* PbHgMnO4 (Imma): r²SCAN+U Mn–O nearest-neighbor distance 2.12 Å, Pb–O nearest-neighbor distance 2.21 Å, Hg–O nearest-neighbor distance 2.25 Å